MnAlSi (Fdd2), gap: HSE06, wavelength: 365, period: 100, width: 30, height: 100
functional: r2SCAN+rVV10 with the gap of HSE06, with independent particles
Re(ñ) of the film at 365 nm: 4.04
thin-film extinction coefficient (k) at λ = 365 nm: 2.43

Sr₄Ga₇Al₃Ge₁₃ (P-43n)
functional: r²SCAN
magnetization M: 0.0 Bohr magnetons per atom

CdAlSiAs₃ (Cc), (100) facet
functional: r²SCAN
remark: may be polar
surface energy γ: 0.7 J/m^2

InAlO3 (P63/mmc)
functional: G0W0@r2SCAN, before the exciton
computed Eg (G0W0, no excitonic correction): 4.77 eV

Ga2Al3 (R-3m), (0001) surface
functional: r²SCAN
surface energy γ: 0.6 J/m^2

Rb3NaLuTaO6 (C2)
functional: r2SCANh, of the electrons alone, at long wavelengths
optical birefringence: 0.041
RI: 1.828

SiP6SeCl2 (P21/c), (001) surface
functional: r2SCAN+rVV10
surface energy γ: 0.1 J/m^2

ZnInGaSnP₄ (I-4)
functional: HSE06+D3
formation energy: -0.3 eV atom⁻¹

Mg₂Ga₄Sn (I4/mmm)
functional: r²SCAN
bulk modulus B: 58 GPa

Ga₂Al₂SnO₈ (C2/m), temperature: 300
functional: Boltzmann equation in the hybrid HSE06
HSE06 lattice thermal conductivity κ_lat at 300 K, averaged over x, y and z: 18.2 W m⁻¹ K⁻¹
lowest directional lattice thermal conductivity at 300 K from the Boltzmann transport equation with HSE06: 11.52 W m⁻¹ K⁻¹
ratio of largest to smallest principal lattice thermal conductivity at 300 K from the phonon Boltzmann equation at the HSE06 level: 2.36
average phonon linewidth as a percentage of frequency at 300 K from a BTE calculation at the HSE06 level: 1.12 %
off-diagonal fraction κOD/κL at 300 K from phonon Boltzmann transport at the HSE06 level: 1.76 %

KAu₈Ga₁₄ (P-3m1)
functional: r2SCAN+rVV10
modulus of rigidity (G): 12 GPa
Young's modulus of elasticity: 33 GPa

ordered CuSn₀.₅Si₀.₅S₂ (P3₁21)
functional: r2SCANh
static εr: 40

CF₄ (I-43m)
functional: r2SCAN+rVV10
formation energy: -2.0 eV atom⁻¹

LiCrN₂ (I-42d), (111) facet
functional: r²SCAN
surface energy γ: 1.4 J/m^2

Cu₂MgPtO₄ (P2/m)
functional: r2SCAN+U
bulk modulus B: 147 GPa

ordered BeFeGe₀.₅Si₀.₅O₄ (R3)
functional: r2SCAN+U
modulus of rigidity (G): 49 GPa
Young's modulus of elasticity: 132 GPa